1. PdTl2Br5Cl (I4mm): PBEsol (remark: doubtful: the cell and its end members may not have kept one structure) mixing enthalpy with respect to Fm-3m PdTl2Cl6 and Fm-3m PdTl2Br6 1.203 meV atom⁻¹